1. S at an Al site of the [001] Σ5 (310) symmetric tilt grain boundary in θ-CuAl$_{2}$, substituting for Al 2.2 Å from the boundary plane, one solute atom per 0.91 nm²: DFT (r2SCAN) (remark: not checked against measurements; the solute relaxes over 1 Å off that site) segregation energy relative to a substitutional site in bulk CuAl$_{2}$ (negative = favorable segregation) 0.02 eV